With r2SCAN+rVV10, we obtain for C₁₄H₈Mn₂MoN₁₂ [P-1] an average partial charge on manganese by Bader partitioning of 1.55 e, an average partial charge on molybdenum by Bader partitioning of 1.87 e, an average partial charge on carbon by Bader partitioning of 0.75 e, an average partial charge on nitrogen by Bader partitioning of -1.44 e and an average partial charge on hydrogen by Bader partitioning of 0.23 e. Calculations on K₄V₂O₅Se₂ [C2/m] with HSE06 yield a computed band gap of 2.2 eV. With r2SCAN+rVV10 shifted to the HSE06 gap, we obtain for Hg₃SnTe₂F₆ [P-3m1] an energy at which direct absorption first reaches 1 per micrometre of 3.55 eV, a computed onset–gap separation (E_onset − E_gap) of 0.21 eV, an energy at which direct absorption first reaches 10 per micrometre of 3.61 eV, a direct contribution to the absorption coefficient at 589 nm of 0.00 per μm and a photovoltaic efficiency limit of a 0.5 μm film from direct optical transitions of 1.0 %. Calculations on C₁₉H₁₄FNO₂ [P-1] with r2SCAN+rVV10 shifted to the HSE06 gap yield a n_∞ of 1.85, a high-frequency dielectric constant ε_∞ of 3.41, a real part of the complex refractive index at 589 nm of 1.94, a long-wavelength birefringence of 0.373, a birefringence Δn at 589 nm of 0.499 and a constringence of 10. Calculations on SrInNbO₅ [C2/c] with r2SCAN yield an oxygen 2p occupation number per atom of 5.0 and a normalized first moment of the occupied O 2p projected density of states about the VBM of -1.96 eV. Calculations on La2RuP [Amm2] with r2SCAN yield an atomic volume of 24 Å3/atom. With r2SCAN+rVV10, we obtain for RbHgAsCl₆ [P312] a magnitude of the As quadrupole coupling constant of 0.802 MHz, a frequency of the uppermost As NQR line of 0.401 MHz, an EFG V_zz (Cl) of -11.4 ×10²¹ V/m², an asymmetry parameter of the electric field gradient at Cl of 0.87, a magnitude of the Cl quadrupole coupling constant of 22.5 MHz and a frequency of the uppermost Cl NQR line of 12.6 MHz. With r2SCAN+rVV10, we obtain for Cs₄GeTe₆ [P2₁/c] a computed band gap of 1.2 eV. With r2SCAN, we obtain for Zr₆GeP₂ [P-62m] a DOS(E_F) of 0.26 per eV per atom. Calculations on Rb₂SbF₅ [Cmcm] with r2SCAN yield a B/G of 1.82, a longitudinal acoustic velocity of 3.12 km s⁻¹, a shear sound velocity of 1.76 km s⁻¹, an average acoustic velocity of 1.95 km s⁻¹, a T_D of 219 K and a minimum lattice thermal conductivity of 0.53 W/mK. With r2SCAN+rVV10, we obtain for BaPdBi [P63/mmc] a free-carrier plasma frequency of 3.99 eV, a r.m.s. Fermi speed of 4.46 ×10⁵ m/s, a ρ·λ of 18.8 ×10⁻¹⁶ Ω m², an ω_p,min of 1.08 eV, a maximum Drude plasma frequency of 4.83 eV and a best-axis ρλ of 13.3 ×10⁻¹⁶ Ω m². Calculations on Ag₂HgAuCl₆ [P1] with r2SCAN+rVV10 yield an absolute local spin moment on Au including SOC of 0.40 Bohr magnetons. With r2SCAN, we obtain for Sc₃Zr₂N₄ [C2/m] a mean Bader atomic volume of scandium of 9.5 Å3, a mean Bader atomic volume of zirconium of 17.0 Å3 and a mean Bader atomic volume of nitrogen of 13.7 Å3. Calculations on Y₆Ag₅Au [Cmmm] with r2SCAN yield a bare conduction-electron plasma energy E_p of 4.59 eV, a lowest principal unscreened plasma frequency of 4.47 eV, a ħω of the lowest plasmon of 11.48 eV, a negative of the ratio of the real to the imaginary part of the permittivity at 633 nm of 0.63, a percentage of solar radiation absorbed by an opaque slab of 38 % and a luminous transmittance T_lum for a 10 nm thin film of 54 %. With HSE06, we obtain for Rb₂KAgO [P4/mmm] a computed smallest valence-to-conduction band separation at the same k-point of 1.16 eV and a computed SOC-corrected band gap of 1.07 eV. Calculations on ThPtH [P21/m] with r2SCAN yield a spectral reflectance R(λ) at 450 nm of 44 %, a spectral reflectance R(λ) at 550 nm of 44 %, a spectral reflectance R(λ) at 633 nm of 43 % and a spectral reflectance R(λ) at 650 nm of 43 %.